Computed values

Task: estimate the PBEsol result for AlGa$_2$InP$_4$ in P$\bar{4}$2m, tetragonal (+0.5% isotropic strain within the (001) plane).
Answer: energy difference ΔE with respect to the unstrained lattice 0.323 meV per atom and mean in-plane stress (negative in compression) 0.590 GPa